Computed values

r2SCAN+rVV10 run on Tl4Si2Te5Se (P-1) finished: bulk modulus B0 = 23 GPa
PBEsol run on BiIn2K2Sb (P4/nmm) finished: formation energy = -0.30 eV atom⁻¹
rev-vdW-DF2 run on GaLi3Ge2 (Cmcm) finished: cell volume per atom = 16.7 Å3/atom
Boltzmann equation in r2SCAN run on IrBO3 (P6322) finished: off-diagonal fraction κOD/κL at 300 K (BTE, r2SCAN) = 0.21 %, ratio of maximum to minimum directional lattice thermal conductivity at 300 K from the Boltzmann transport equation with the r2SCAN functional = 1.14, r2SCAN phonon thermal conductivity κph in the direction of poorest heat conduction at 300 K = 47.9 W/mK, r2SCAN Boltzmann-equation mean phonon linewidth relative to frequency at 300 K = 0.51 %, lattice thermal conductivity (κxx + κyy + κzz)/3 at 300 K (r2SCAN, BTE) = 50.05 W/mK
r²SCAN run on Sn2Bi4Pb5Te11Se2 (P-1) finished: bulk modulus B0 = 27 GPa
r²SCAN run on PdTi3N (Pm-3m) finished: cell volume per atom = 13.7 Å3/atom
r²SCAN run on RbNaMgBr2Cl2 (Pmc21) finished: magnetic moment per atom = 0.00 μ_B/atom
r²SCAN run on InPS (P213) finished: calculated density = 4.60 g/cm3, E_hull (compound itself excluded from the hull) = 122 meV/atom, cohesive energy per atom = 3.30 eV atom⁻¹